Simulation summary

formula; space group; case; functional; remark; result
HfAuMn; I4mm; -; HSE06; not the ground state; magnetic moment 0.00 μB/atom
SrCaIrGaO6; Cm; [001] axis strained uniaxially by +1%; SevenNet-l3i5 (machine-learned potential); -; volume 12.1 Å³/atom
Ag4Ge2S4TeSe; Cm; -; PBEsol; -; volume 23.5 Å³/atom
FePd4Ni4; C2/m; +1% biaxial strain parallel to (100); HSE06; -; computed band gap 0.00 eV